Simulation summary

* RhCuRb2Br6 (space group #148): r2SCAN+rVV10 static dielectric constant 13
* GeICl (space group #62): r2SCAN+rVV10 static dielectric constant 16
* NaTlIn2Se4 (space group I422): r2SCAN+rVV10 static dielectric constant 24
* NaAs3F10 (space group #173): r2SCAN static dielectric constant 7
* HfZrF8 (space group C2): r2SCAN static dielectric constant 11
* NbOI2Cl (space group #5): r2SCAN+rVV10 static dielectric constant 10
* hexagonal antiperovskite Ba3SbN: r2SCAN+rVV10 static dielectric constant 32
* ThV2O6(SeO3) (space group Pbcm): r2SCAN static dielectric constant 17